Simulation summary

Task: estimate the r2SCAN+rVV10 result for P4/mbm Nb3Si2(111) on Pnma CuSbS2(100).
Answer: minimum interfacial distance 2.19 Å and dipole-induced potential shift at the interface -0.80 eV